Calculated properties

r2SCAN predicts that Cu_Hf in monoclinic HfO2 [P21/c] (lowest formation energy configuration for each q) (remark: the supercell may bias an open shell's anisotropy; not checked against measurements) has a biaxial strain coefficient of the formation energy ((001) plane, tensile strain positive) in charge state -2, Fermi energy at the valence-band maximum of -102 meV/% and a formation energy strain slope, uniaxial tension ∥ [100], q = -2, EF − E_VBM = 0 of -70 meV/%. DD-r2SCAN gives C_O in monoclinic ZrO2 [P21/c] (lowest formation energy configuration for each q) (remark: the supercell may bias an open shell's anisotropy; not checked against measurements) a biaxial strain coefficient of the formation energy ((001) plane, tensile strain positive) in charge state +3, Fermi energy at the valence-band maximum of -37 meV/% and a formation energy strain slope, uniaxial tension ∥ [100], q = +3, EF − E_VBM = 0 of 81 meV/%. r2SCAN predicts that S_O in alpha-quartz SiO2 [P3221] (lowest formation energy configuration for each q) (remark: the supercell may bias an open shell's anisotropy; not checked against measurements) has a biaxial strain coefficient of the formation energy ((001) plane, tensile strain positive) in charge state +1, Fermi energy at the valence-band maximum of -48 meV/%, a dE_f/dε for uniaxial stress ∥ [100] (ε > 0 in tension, q = +1, EF = E_VBM, min. over orientations) of -48 meV/% and a max. dE_f/dε over orientations (uniaxial stress ∥ [100], tensile ε > 0, q = +1, EF = E_VBM) of -4 meV/%. HSE06 gives the V_Al–H_i center in α-Al2O3 (lowest formation energy configuration for each q) (remark: the supercell may bias an open shell's anisotropy; not checked against measurements) a biaxial strain coefficient of the formation energy ((001) plane, tensile strain positive) in charge state -1, Fermi energy at the valence-band maximum of -134 meV/%, a dE_f/dε for uniaxial stress ∥ [100] (ε > 0 in tension, q = -1, EF = E_VBM, min. over orientations) of -56 meV/% and a max. dE_f/dε over orientations (uniaxial stress ∥ [100], tensile ε > 0, q = -1, EF = E_VBM) of -33 meV/%.